Computed values

| compound | space group | system | theory | energy of hydrolysis to NH3 [eV per H₂O] |
|---|---|---|---|---|
| SrCaZn4N4 | P-3m1 | anion: N | DFT (r2SCAN) | -2.42 |